{"formula": "Hf7Zr3", "sg": "Immm", "xc": "r2SCAN", "ε_1 at 633 nm": -0.27, "absorptive part ε_2 of the complex permittivity for 633 nm light": 21}
{"formula": "W5As4", "sg": "I4/m", "xc": "r2SCAN", "ε_1 at 633 nm": 5.6, "absorptive part ε_2 of the complex permittivity for 633 nm light": 24}
{"formula": "Y3Rh4Ga2", "sg": "C2/m", "xc": "r2SCAN", "ε_1 at 633 nm": -1.3, "absorptive part ε_2 of the complex permittivity for 633 nm light": 17}
{"formula": "Fe3Co3Si2", "sg": "Pmmm", "xc": "r2SCAN", "ε_1 at 633 nm": 5.4, "absorptive part ε_2 of the complex permittivity for 633 nm light": 25}